Computed values

crystal  case  method  remark  polar emission angle of reflected argon, measured from the target normal [degrees]  Ar scattering angle on reflection (0 = undeflected) [degrees]
β-Si3N4(0001) with 6.0 NH2 and 6.0 NH per nm² and a NH2-for-Cl exchange density of 4.0 nm⁻²  one impact of a neutral 25 eV Ar atom, incident along the normal, aimed at a point 0.1 Å from the highest Si atom, on a line that passes 0.53 Å from H 0.8 Å above the top and 0.93 Å from N at the top, slab at 0 K  r2SCAN molecular dynamics  not checked against measurements; one trajectory, not a mean  21  159
bare W(110)  one impact of a neutral 50 eV Ar atom, incident at 75° from the normal, on a line that passes 1.79 Å from W at the top and 1.24 Å from W at the top, slab at 0 K  r2SCAN molecular dynamics  one trajectory, not a mean  77  28
surface-chlorinated monoclinic HfO2(-111), Cl coverage 2.3 terminal + 6.9 bridging per nm²  one impact of a neutral 15 eV Ar atom, incident along the normal, aimed at a point 0.1 Å from the highest atom, which is Cl, on a line that passes 0.07 Å from Cl 2.1 Å above the top and 0.70 Å from Hf 0.2 Å below the top, slab at 0 K  r2SCAN molecular dynamics  not checked against measurements; one trajectory, not a mean  37  143